With rev-vdW-DF2, we obtain for CHC(O)CHCC* on Al/Ru-terminated RuAl(110) a C–O bond distance in the adsorbate of 1.39 angstrom.

With rev-vdW-DF2, we obtain for Al(CH3CH(CH2)CH3)2(dmap) adsorbed on Al-terminated NiAl(100) (dmap: 1-dimethylamino-2-propoxide) a C–O bond distance in the adsorbate of 1.45 angstrom and a largest C-N bond length inside the adsorbate of 1.51 angstrom.